r2SCAN+rVV10 predicts that MgCN2(01-12) [R-3m] deposited on GaN(10-10) [P63mc] has a work of separation of 1.58 J/m², a minimum distance across the interface d_min of 2.09 angstrom and a dipole-induced potential shift at the interface of -0.983 eV. r2SCAN+rVV10 gives CdCl2(0001) [R-3m] deposited on AlAs(111)A [F-43m] a work of separation of 0.537 J/m², a minimum distance across the interface d_min of 2.16 angstrom and a dipole-induced potential shift at the interface of 0.580 eV. r2SCAN+rVV10 gives CoB(001) [Pnma] deposited on GdGaO3(110) [Pnma] (remark: this method failed a lab check: work of separation) a work of separation of 1.86 J/m². r2SCAN+rVV10 gives ZnSe(110) [F-43m] deposited on PbZrO3(001) [Pbam] a work of separation of 0.668 J/m², a minimum distance across the interface d_min of 2.02 angstrom and a dipole-induced potential shift at the interface of 1.72 eV. r2SCAN+rVV10 gives CdF2(111) [Fm-3m] deposited on InGaO3(0001) [P63/mmc] a work of separation of 1.11 J/m², a minimum distance across the interface d_min of 1.87 angstrom and a dipole-induced potential shift at the interface of -0.980 eV. r2SCAN+rVV10 predicts that CuTe(001) [Pmmn] deposited on CdCl2(0001) [R-3m] (remark: this method failed a lab check: work of separation) has a work of separation of 0.225 J/m². r2SCAN+rVV10 gives MgI2(0001) [P-3m1] deposited on CaZn2P2(0001) [P-3m1] a work of separation of 0.316 J/m², a minimum distance across the interface d_min of 3.17 angstrom and a dipole-induced potential shift at the interface of -0.946 eV. r2SCAN+rVV10 predicts that Au(111) [Fm-3m] deposited on RuAl(110) [Pm-3m] has a work of separation of 3.16 J/m², a minimum distance across the interface d_min of 2.53 angstrom and a Φ(Au) − Φ(RuAl) of 0.308 eV. r2SCAN+rVV10 gives Ti3AlN(110) [Pm-3m] deposited on SnO2(100) [P42/mnm] (remark: this method failed a lab check: work of separation) a work of separation of 4.85 J/m². r2SCAN+rVV10 predicts that Pr2O2S(0001) [P-3m1] deposited on WS2(0001) [P63/mmc] has a work of separation of 0.407 J/m², a minimum distance across the interface d_min of 2.95 angstrom and a dipole-induced potential shift at the interface of -0.0732 eV. r2SCAN+rVV10 gives Zn2SnO4(010) [Imma] [spinel (110)] deposited on As2Se3(010) [P21/c] a work of separation of 0.672 J/m², a minimum distance across the interface d_min of 1.83 angstrom and a dipole-induced potential shift at the interface of -0.206 eV. r2SCAN+rVV10 gives MgF2(110) [P42/mnm] deposited on SrGeO3(10-1) [C2/c] a work of separation of 0.761 J/m², a minimum distance across the interface d_min of 1.96 angstrom and a dipole-induced potential shift at the interface of 0.647 eV. r2SCAN+rVV10 predicts that P63/mmc La(0001) on Pm-3n Nb3Ge(111) has a work of separation of 2.86 J/m², a minimum distance across the interface d_min of 2.95 angstrom and a Φ(La) − Φ(Nb3Ge) of -0.564 eV. r2SCAN+rVV10 predicts that Li2O(111) [Fm-3m] deposited on Mg2PN3(100) [Cmc21] has a work of separation of 1.01 J/m², a minimum distance across the interface d_min of 1.93 angstrom and a dipole-induced potential shift at the interface of -1.39 eV. r2SCAN+rVV10 gives KF(100) [Fm-3m] deposited on La2Zr2O7(110) [Fd-3m] a work of separation of 0.647 J/m², a minimum distance across the interface d_min of 2.20 angstrom and a dipole-induced potential shift at the interface of -1.11 eV. r2SCAN+rVV10 predicts that K2SO4(100) [Pnma] deposited on Ba5Nb4O15(0001) [P-3m1] has a work of separation of 0.784 J/m², a minimum distance across the interface d_min of 2.59 angstrom and a dipole-induced potential shift at the interface of 0.00725 eV.